Simulation summary

Calculations on BaY2O2 (space group I4/mmm) with MACE-MPA-0 (machine-learned potential) yield an elastic stiffness coefficient c$_{44}$ of 5.46 GPa and an isotropic Poisson ratio (VRH) of 0.308.
With PET-OMat-S (machine-learned potential), we obtain for LaPt4Zn2 (space group I4/mmm) an elastic stiffness coefficient c$_{44}$ of 25.05 GPa, an isotropic Poisson ratio (VRH) of 0.397, a longitudinal sound velocity v$_l$ (polycrystalline) of 3.551 km/s, a transverse wave speed c$_T$ in a polycrystalline solid of 1.469 km/s and a Debye characteristic temperature from elastic data of 189.6 K.
Calculations on Mo$_4$MgGeC$_2$ (space group P-6m2) with PET-MAD-S 1.6 (machine-learned potential) yield an elastic stiffness coefficient c$_{44}$ of 88.97 GPa, an isotropic Poisson ratio (VRH) of 0.253, a longitudinal sound velocity v$_l$ (polycrystalline) of 5.731 km/s, a transverse wave speed c$_T$ in a polycrystalline solid of 3.294 km/s and a Debye characteristic temperature from elastic data of 453.2 K.
Calculations on Ba$_2$Pt$_3$ (space group R-3m) with MACE-MPA-0 (machine-learned potential) yield an elastic stiffness coefficient c$_{44}$ of 23.09 GPa, an isotropic Poisson ratio (VRH) of 0.330, a longitudinal sound velocity v$_l$ (polycrystalline) of 3.035 km/s, a transverse wave speed c$_T$ in a polycrystalline solid of 1.530 km/s and a Debye characteristic temperature from elastic data of 166.1 K.
With SevenNet-0 (machine-learned potential), we obtain for Sr2CaAg3 (space group P4/mmm) an elastic stiffness coefficient c$_{44}$ of 12.90 GPa, an isotropic Poisson ratio (VRH) of 0.311, a longitudinal sound velocity v$_l$ (polycrystalline) of 3.066 km/s, a transverse wave speed c$_T$ in a polycrystalline solid of 1.605 km/s and a Debye characteristic temperature from elastic data of 173.9 K.
With GGA-PBEsol, we obtain for AuCuInGaSe$_4$ (space group I-4) an elastic stiffness coefficient c$_{44}$ of 24.96 GPa, a Γ-point frequency of the computational cell's topmost phonon branch of 237.3 cm^-1, an isotropic Poisson ratio (VRH) of 0.359, a longitudinal sound velocity v$_l$ (polycrystalline) of 3.751 km/s, a transverse wave speed c$_T$ in a polycrystalline solid of 1.759 km/s and a Debye characteristic temperature from elastic data of 204.1 K.
Calculations on SnHfO$_3$ (space group R3m) with MACE-MPA-0 (machine-learned potential) yield an elastic stiffness coefficient c$_{44}$ of 47.12 GPa, an isotropic Poisson ratio (VRH) of 0.311, a longitudinal sound velocity v$_l$ (polycrystalline) of 5.062 km/s, a transverse wave speed c$_T$ in a polycrystalline solid of 2.653 km/s and a Debye characteristic temperature from elastic data of 359.1 K.
Calculations on RuAgZn$_2$ (space group Fm-3m) with HSE yield an elastic stiffness coefficient c$_{44}$ of 92.60 GPa, an isotropic Poisson ratio (VRH) of 0.307, a longitudinal sound velocity v$_l$ (polycrystalline) of 4.900 km/s, a transverse wave speed c$_T$ in a polycrystalline solid of 2.587 km/s and a Debye characteristic temperature from elastic data of 354.8 K.
Calculations on Ta$_4$WRu$_3$ (space group I4/mmm) with SevenNet-l3i5 (machine-learned potential) yield an elastic stiffness coefficient c$_{44}$ of 54.24 GPa, an isotropic Poisson ratio (VRH) of 0.430, a longitudinal sound velocity v$_l$ (polycrystalline) of 4.256 km/s, a transverse wave speed c$_T$ in a polycrystalline solid of 1.493 km/s and a Debye characteristic temperature from elastic data of 199.3 K.
Calculations on La$_2$ZnNiSb$_2$ (space group P-6m2) with PET-OMat-S (machine-learned potential) yield an elastic stiffness coefficient c$_{44}$ of 48.72 GPa, an isotropic Poisson ratio (VRH) of 0.281, a longitudinal sound velocity v$_l$ (polycrystalline) of 4.114 km/s, a transverse wave speed c$_T$ in a polycrystalline solid of 2.271 km/s and a Debye characteristic temperature from elastic data of 257.9 K.
Calculations on Ni$_2$CuAl (space group P4/mmm) with PET-OMat-S (machine-learned potential) yield an elastic stiffness coefficient c$_{44}$ of 121.8 GPa, an isotropic Poisson ratio (VRH) of 0.296, a longitudinal sound velocity v$_l$ (polycrystalline) of 6.073 km/s, a transverse wave speed c$_T$ in a polycrystalline solid of 3.270 km/s and a Debye characteristic temperature from elastic data of 481.4 K.
With PET-MAD-S 1.6 (machine-learned potential), we obtain for CaAl$_2$C$_2$ (space group P-3m1) an elastic stiffness coefficient c$_{44}$ of 103.2 GPa, an isotropic Poisson ratio (VRH) of 0.168, a longitudinal sound velocity v$_l$ (polycrystalline) of 9.432 km/s, a transverse wave speed c$_T$ in a polycrystalline solid of 5.960 km/s and a Debye characteristic temperature from elastic data of 828.2 K.